Formula	Symmetry	System	measured	Functional	Result
1T-hafnium(IV) telluride	P-3m1	-	a = 3.951, c = 6.659 Å (CdI2 type)	r2SCAN+D3(BJ)	lattice constant a 3.973 Å; lattice constant c 6.765 Å
BaZn2Sb2	I4/mmm	Te atom occupying a Sb lattice site, substituted fraction x = 1/10	-	DFT-HSE06	D(E) averaged from about 0.4 eV below to about 0.4 eV above E_F 0.136 states/eV per atom